Calculated properties

Calculations on Sr2Ti2O5 in P42/mmc (species: H2O) with r2SCAN yield an exothermicity of the H$_2$O uptake reaction of 4.00 eV per molecule and a gravimetric H$_2$O uptake in the first step of 2.3 %.